Simulation summary

When a surface O atom (bonded to Ir, and to Mo of the adsorbate; 0.9 Å above the adsorbate-free surface's top heavy atom) beside reacted MoOCl4 (split into Cl3MoO (on Ir and O) and Cl (on Ir)) on (2×2)-O_fcc/Ir(111) at θ_O = 0.25 (surface coverage 0.98 nm⁻²) is calculated with r²SCAN+rVV10 (remark: other products may be lower), the O–Ir bond length is 2.08 Å and the substrate–adsorbate bond distance d(O–Mo) is 1.76 Å.